Calculations on Au$_3$NbSe$_2$Te$_2$ (space group Cmm2) with HSE06 yield a high-frequency dielectric constant of 8.12, a refr. index of 2.85, an optical birefringence of 0.083, a reflectance in the transparent region below the gap of 0.231 and an electronic polarizability volume of 38.2 Å³ per formula unit.
Calculations on electrons in CaC2 (space group I4/mmm) with r2SCAN + spin-orbit coupling yield a Seebeck coefficient at 900 K and a carrier concentration of 1e+18 cm⁻³ of -616 μV/K, a Seebeck coefficient at 900 K and a carrier concentration of 1e+19 cm⁻³ of -419 μV/K, a Seebeck coefficient at 900 K and a carrier concentration of 1e+20 cm⁻³ of -227 μV/K and a Seebeck coefficient at 900 K and a carrier concentration of 1e+21 cm⁻³ of -77 μV/K.
With r2SCAN + spin-orbit coupling, we obtain for electrons in the conduction band of C$_3$La$_2$Ni$_5$ (space group P4/mbm) (remark: The undoped crystal's own electrons and holes change the coefficient by 10 μV/K or more up to 10²¹ per cm³ at 300 K, up to 10²¹ at 600 K and up to 10²¹ at 900 K, and the second set's often at heavier doping and lower temperature too. Those values, of which some even have their sign reversed, hang on the overlap, and on giving electrons and holes the same relaxation time. r2SCAN can close a real gap) a Seebeck coefficient at 900 K and a carrier concentration of 1e+18 cm⁻³ of 21 μV/K, a Seebeck coefficient at 900 K and a carrier concentration of 1e+19 cm⁻³ of 20 μV/K, a Seebeck coefficient at 900 K and a carrier concentration of 1e+20 cm⁻³ of 16 μV/K and a Seebeck coefficient at 900 K and a carrier concentration of 1e+21 cm⁻³ of -28 μV/K.
Calculations on GaH$_8$LiN$_4$ (space group P2$_1$) with r2SCAN and r2SCAN+rVV10 (remark: signs depend on the cell's orientation) yield an electronic contribution to the Pockels coefficient r$_{22}$ of -0.30 pm/V, an electronic contribution to the Pockels coefficient r$_{61}$ of -0.59 pm/V, an electronic contribution to the Pockels coefficient r$_{52}$ of -0.07 pm/V, an electronic contribution to the Pockels coefficient r$_{32}$ of -0.01 pm/V, an electronic contribution to the Pockels coefficient r$_{43}$ of -0.01 pm/V and an electronic contribution to the Pockels coefficient r$_{41}$ of -0.07 pm/V.
Calculations on IrO$_7$Y$_3$ (space group Cmcm) with r2SCAN and HSE06 yield a ν of the strongest IR band of 295 cm⁻¹, a highest infrared intensity among the vibrational modes of 1464 km/mol, a total infrared intensity of 11913 km/mol and a highest polar longitudinal optical phonon frequency of 730 cm⁻¹.
Calculations on valence-band holes in BiS$_3$Sb$_3$Te$_3$ (space group Cm) with r2SCAN + spin-orbit coupling (remark: The undoped crystal's own electrons and holes change the coefficient by 10 μV/K or more up to 10¹⁸ per cm³ at 300 K, up to 10¹⁹ at 600 K and up to 10¹⁹ at 900 K, and the second set's often at heavier doping and lower temperature too. Those values, of which some even have their sign reversed, hang on the gap, and on giving electrons and holes the same relaxation time. r2SCAN usually makes a gap too narrow. HSE06 gives these bands a gap of 0.27 eV) yield a peak thermoelectric power factor per relaxation time at room temperature of 10 ×10¹⁰ W/(m K² s), a peak thermoelectric power factor per relaxation time at 600 K of 23 ×10¹⁰ W/(m K² s) and a peak thermoelectric power factor per relaxation time at 900 K of 32 ×10¹⁰ W/(m K² s).
Calculations on ordered Mg$_{0.75}$Zn$_{0.25}$O (space group R$\bar{3}$m) with r2SCAN yield an axial strain ε$_a$ (%) at a volume strain of 1% of 0.34 and an axial strain ε$_c$ (%) at a volume strain of 1% of 0.33.
Calculations on C$_6$TaTi$_5$ (space group C2/m) with r2SCAN yield a square root of the per-axis mean-square displacement (MSD) of Ti at 298 K of 0.050 Å, a square root of the per-axis mean-square displacement (MSD) of Ta at 298 K of 0.046 Å and a square root of the per-axis mean-square displacement (MSD) of C at 298 K of 0.056 Å.
With r2SCAN+U, we obtain for PrCrTeO6 (space group P-31c) a square root of the per-axis mean-square displacement (MSD) of Pr at 0 K of 0.034 Å, a square root of the per-axis mean-square displacement (MSD) of Cr at 0 K of 0.036 Å, a square root of the per-axis mean-square displacement (MSD) of Te at 0 K of 0.028 Å and a square root of the per-axis mean-square displacement (MSD) of O at 0 K of 0.055 Å.
With r2SCAN, we obtain for Li$_3$N$_4$Sr$_2$Ta (space group Pnnm) (remark: without LO-TO splitting) a maximum zone-center phonon frequency (no LO-TO splitting) of 826 cm⁻¹.
Calculations on RuS$_2$ (space group Pnnm) (temperature: 600 K) with r2SCAN yield a frequency below which phonons contribute 50% of κ$_L$ in 100 nm grains of 139 cm⁻¹ and a frequency below which phonons contribute 90% of κ$_L$ in 100 nm grains of 293 cm⁻¹.
Calculations on LiZnPO$_4$·H$_2$O (space group Pna2$_1$) with r2SCAN yield a stiffness matrix element C$_{44}$ of 30.0 GPa, a stiffness matrix element C$_{55}$ of 18.0 GPa and a stiffness matrix element C$_{66}$ of 22.0 GPa.